Simulation summary

We ran PBE on hexagonal TaNbCo4 (P-6m2, No. 187) (spins ferromagnetic) (remark: doubtful) and found that its magnetic moment per atom is 0.3 μB per atom.

We ran PET-OMAD-S (machine-learned potential) on cubic LiIn (Fd-3m, No. 227) (on the lattice of LiCd) and found that its lowest optical-branch frequency at the BZ center (negative for an imaginary mode) is 149.6 cm-1.